Calculated properties

With rev-vdW-DF2, we obtain for H2O* → OH* + H* on Ru(0001) (remark: not checked against measurements) an energy of reaction with all species adsorbed separately of -0.53 eV. Calculations on MoBr2* → MoBr* + Br* on Mo(321) with RPBE//rev-vdW-DF2 (remark: this method puts whole depositions too far uphill) yield an energy of reaction with all species adsorbed separately of -0.42 eV.